First-principles data

With r2SCAN, we obtain for a neutral missing arsenic atom (V<sub>As</sub>) in LaNi<sub>2</sub>AsN (#63) (at the As-rich extreme) a formation energy before geometry optimization of 3.41 eV and a change in net magnetic moment of 0.0 μB.

Calculations on a neutral missing aluminum atom (V<sub>Al</sub>) in CdAlAsSe (#160) (at the Al-rich extreme) with r2SCAN+rVV10 (remark: ends as Se on Al's site beside a vacancy of Se) yield a formation energy before geometry optimization of 4.94 eV and a change in net magnetic moment of 1 μB.

Calculations on a neutral missing nickel atom (V<sub>Ni</sub>) in La<sub>3</sub>NiAlS<sub>7</sub> (#173) (at the Ni-rich extreme) with r2SCAN yield a formation energy before geometry optimization of 2.99 eV and a change in net magnetic moment of 0.0 μB.

With r2SCAN, we obtain for a neutral Se vacancy in MnNb3Se6 (P6322) (Se-rich) a formation energy before geometry optimization of 3.57 eV and a change in net magnetic moment of -0.5 μB.